Q: What does HSE06 ΔSCF on r2SCAN geometries give for Zn_Al in rhombohedral lanthanum aluminate (charge -1, atom: O with 1 Al at 1.83 Å, 1 Zn at 2.03 Å and 4 La at 2.44 to 2.90 Å, 2.0 Å from the defect) (remark: such values missed their lab check)?
A: The O 1s core-level shift relative to the perfect crystal is -0.48 eV.